With HSE06, we obtain for a copper interstitial (Cu_{i}) in monoclinic HfO2 (space group P21/c, #14) (charge +2, spin 1/2, about Ci symmetry, nucleus: Hf with 7 O at 2.04 to 2.23 Å and 1 Cu at 2.55 Å, 2.55 Å from the atom with the most spin, mean of 2 alike) a net spin within the atom's Voronoi cell of -0.005 electrons and a Nd↑ − Nd↓ in the atom's PAW sphere of -0.004 electrons.